Simulation summary

formula; space group; functional; formation enthalpy [eV per atom]
Mg6In2O; P4/mmm; DFT (LDA); -0.66
Pb₅Sn₃; R3m, No. 160; optB88-vdW; 0.21